| compound | symmetry | method | remark | magnetic moment per atom [μ_B/atom] |
|---|---|---|---|---|
| Li2CoSnO4 | P2/c | r2SCAN+U | - | 0.00 |
| AlGa$_{2}$S$_{3}$Cl$_{3}$ | Pmn2$_{1}$ | GGA-PBE | - | 0.00 |
| TiThO$_{4}$ | P2/c | r²SCAN | - | 0.00 |
| Ag$_{5}$Li$_{2}$F$_{12}$ | Pnnn | r²SCAN | - | 0.05 |
| AuAg | Pmma | r²SCAN | - | 0.00 |
| Tl2MnCr2O6 | C2/c | r2SCAN+rVV10 | the magnetic order is undecided | 0.00 |
| LuReC2 | Pnma | r²SCAN | - | 0.00 |
| Cu$_{2}$AgPS$_{4}$ | Pmn2$_{1}$ | r²SCAN | - | 0.00 |
| CoSbO$_{4}$ | P2/c | r2SCAN+U | - | 0.00 |
| RuNiNaO$_{4}$ | Pm | r2SCAN+U | - | 0.01 |
| zavaritskite (BiOF) | P4/nmm | rev-vdW-DF2 | - | 0.00 |
| RuLu$_{2}$C$_{2}$ | Pnma | r²SCAN | - | 0.00 |
| MoMg$_{2}$Cs$_{4}$P$_{4}$ | P$\bar{4}$2m | r²SCAN | - | 0.00 |
| RhAgP$_{2}$Se$_{6}$ | P2/c | r2SCAN+rVV10 | - | 0.00 |
| MoTe$_{2}$ | P$\bar{6}$m2 | r2SCAN+D4 | - | 0.00 |
| Li2LaMg | Fm-3m | r²SCAN | - | 0.00 |
| SrHg(CO3)2 | R-3 | r²SCAN | - | 0.00 |
| FeNaF$_{3}$ | P$\bar{1}$ | r2SCAN+U | - | 0.80 |
| BaAu2Se2 | C2 | r2SCAN+rVV10 | - | 0.00 |
| Rh$_{2}$GdSiB | I4mm | r²SCAN | - | 0.00 |
| AgCs$_{3}$C$_{4}$ | I$\bar{4}$m2 | GGA-PBEsol | - | 0.00 |
| SnAgLu | P6$_{3}$mc | r²SCAN | - | 0.00 |
| wurtzite MgS | - | HSEsol | - | 0.00 |
| HoS | Fm-3m | r²SCAN | 4f moments left out | 0.00 |